r2SCAN meta-GGA run on amorphous InGaZnO4 of low density (5.53 g/cm³), O atom (bonded to 1 In, 1 Ga and 1 Zn; 3.66 Å from the defect) at an O vacancy (charge +2; the missing O was bonded to 1 In, 1 Ga and 1 Zn; nearest metals Ga at 1.8 Å, Zn at 1.8 Å, In at 2.2 Å, Zn at 2.8 Å and Zn at 3.3 Å) (remark: such values missed their lab check; a learned potential made the glass; the sign means little, as η is near 1) finished: ¹⁷O quadrupolar coupling constant C_Q = -3.67 MHz, asymmetry parameter of the nuclear quadrupole interaction = 0.98